When the (100) surface of CsTiSeS2 (P-1) (5.4 Å film) is calculated with HSEsol+SOC, the VBM depth below vacuum is 5.44 eV.
We ran HLE17 on a Mn₂As₂O₇(110) slab (C2/m) (t_film = 10.4 Å) (remark: not the ground state) and found that its VBM depth below vacuum is 8.26 eV.
We ran PBEsol on a Cs₃Cl₂Br(112̄0) slab (P3̄m1) (t_film = 9.9 Å) and found that its VBM depth below vacuum is 5.33 eV.
We ran HSE06 on the neutral point defect Vac_Cl in a sheet of CoCl₃ (cell size N_atoms = 32) (remark: doubtful: the cell may not be fully relaxed) and found that its VBM depth below vacuum is 7.41 eV.
When a CaBiO₃(010) slab (P2₁/c) (t_film = 6.0 Å) is calculated with r²SCAN+D3(BJ), the VBM depth below vacuum is 5.81 eV.
We ran PBEsol on a K₂Li₂SnTe₄(110) slab (Fmm2) (t_film = 8.6 Å) and found that its VBM depth below vacuum is 5.58 eV.
When an isolated sheet of AcFBrI is calculated with HISS (remark: doubtful), the VBM depth below vacuum is 7.73 eV.
When a Tl₂Te₃(010) slab (C2/c) (t_film = 6.5 Å) is calculated with SG4, the VBM depth below vacuum is 4.37 eV.